Calculated properties

alpha-diplatinum silicide (r²SCAN geometry) was studied in hybrid DFT (HSE06), where its average carrier speed at the Fermi level equals 13.6 ×10⁵ m/s.
One NH3 molecule in amorphous Si₂₈B₂₄N₅₄C₈H₁₀ cell representing SiBCN with 8 at.% H (energetically preferred site in one glass model, centered 2.24 Å from the nearest atom of the unperturbed network, closest approach N–Si at 2.05 Å) was studied in r2SCAN on r2SCAN+rVV10 geometries (remark: not checked against measurements; the glass is a bond-switching model; for the intact gas, which may also react with the glass), where its solution energy E_sol (gas-phase reference, negative = bound) equals -1.14 eV.
HfO₂:Ce (Pca2₁, Ce on 6.25% of cation sites) ((111) epitaxial film, biaxial strain of 0%, alloy modelled by one Hf₃₀Ce₂O₆₄ SQS, spatially uniform switching via a tetragonal structure) was studied in DFT (PBEsol) (remark: not checked against measurements), where its switching barrier E_b equals 66.5 meV per formula unit, its ΔE between final and initial polarization states, E_final − E_initial, with dopants kept on their original sites equals 2.8 meV per formula unit and its P_s = ΔP/2 along the c axis equals 51.8 μC/cm².
the reaction SiF3* → SiF2* + F* on Co/Si-terminated CoSi(100) was studied in rev-vdW-DF2, where its TS F···Si distance (bond cleavage) equals 2.22 Å, its ν_imag of the transition state (magnitude, slab frozen) equals 133 cm⁻¹, its net Bader charge of the adsorbate at the transition state equals -0.57 e and its ZPE difference between transition state and initial state equals -0.04 eV.
Within DFT (PBEsol), the F-doped asymmetric Σ75 (3 -4 0)/(2 -11 10) grain boundary (52.2°) in CsCl-type NiAl (minimum-energy arrangement found, solute density 3.25 atoms nm⁻²) (remark: not checked against measurements; the solute changed the boundary's structure; a lower structure may exist) is found to have a mean segregation energy E_seg per solute atom referenced to the lowest-energy site in bulk NiAl (negative = favorable) of -3.32 eV.
An In atom (neighbours O at 2.09, 2.12, 2.15, 2.20 and 2.32 Å; nearest metal Zn at 2.86 Å; 3.5 Å from the defect) at interstitial H (charge +1; as a hydroxyl; nearest metals Zn at 2.3 Å, Zn at 2.5 Å, Zn at 2.5 Å, In at 2.6 Å and In at 2.7 Å) in amorphous InGaZnO_x (In/Ga/Zn molar ratio 3/1/2) was studied in HSE06 ΔSCF on r2SCAN geometries (remark: not checked against measurements; a learned potential made the glass; without the cell's charged background, about 0.2 eV higher per unit of positive charge), where its ΔE_B(In 3d) with respect to the pristine-film In average equals 0.25 eV.
Within DFT (r2SCAN), Cl on Si's site in RhSi (Pnma) (remark: not checked against measurements) is found to have a formation energy relative to the most stable Cl site in the extreme Rh-rich limit, where a native defect has zero formation energy of 0.00 eV, a formation energy relative to the most stable Cl site in the extreme Si-rich limit, where a native defect has zero formation energy of 1.68 eV and a relative formation energy of Cl (most stable site = 0) at chemical potentials midway between the two limits of 0.00 eV.
polar orthorhombic (Pca21) Hf0.5Zr0.5O2 with S on 3.12% of the anion sites (stress-free, one Hf₁₆Zr₁₆O₆₂S₂ SQS, homogeneous ferroelectric reversal, oxygen shifting across the cation planes via the Pbcm phase) was studied in DFT (LDA) (remark: the same calculation in r2SCAN+rVV10 missed its lab check; real films switch at far lower fields), where its intrinsic E_c from the steepest slope of the path (forward) equals 13.2 MV/cm and its E_c (intrinsic, max. path slope, backward) equals 13.0 MV/cm.
Within r2SCAN ΔSCF on r2SCAN+rVV10 geometries, an O atom (in Cl3H2HfO3Sn; bonded to Sn and Hf; accepting an H bond from O) of the adsorbed product of the step Sn-O-H* + HfCl4 → Sn-O-HfCl3* + HCl (earlier: SnCl4 binds at O-H and loses Cl as HCl, then H2O replaces the grafted group's Cl with OH, releasing HCl (three times)) on low-cristobalite SiO₂ (101) facet terminated by single silanols at 4.9/nm² (surface concentration Γ = 0.61 nm⁻²) (remark: its lab check passed, but had no case like this; the product may have lower forms) is found to have an O 1s BE (vs. E_vac of the adsorbate-free surface, one-point calibration to experiment) of 536.73 eV, an O 1s CLS relative to the substrate component of -1.24 eV, an initial-state O 1s chemical shift referenced to the substrate signal of -0.06 eV and a ΔBE_final(O 1s) vs. substrate peak of -1.18 eV.
the gas-phase reaction Mo(NtBu)2(NMe2)2 → Mo(NtBu)2H(NMe2) + MeN=CH2 was studied in ωB97M(2)//PBE0-D3(BJ) (remark: not checked against measurements), where its enthalpy of activation at 298 K (one step) equals 179.9 kJ/mol.
Within a collision-limit estimate on PBE0-D3(BJ) with Lindemann falloff, the gas-phase reaction Si2Cl6 → 2 SiCl3 (remark: not checked against measurements) is found to have a log₁₀ k_ub (s⁻¹), upper bound at T = 300 °C and p(N₂) = 100 Pa of -8.2.
Within BEEF-vdW on rescaled rev-vdW-DF2 geometries, one Al atom filling a single Si vacancy 0.7 Å beneath the Si/Ti-terminated (210) facet of TiSi (axes b < c < a) (remark: the same calculation in rev-vdW-DF2 missed its lab check on pure metals) is found to have an Al_Si defect formation energy with chemical potentials from solid Al and solid Si of 1.04 eV and an E_seg (vs. equivalent site 5.0 Å deep, negative when this site is preferred) of 0.12 eV.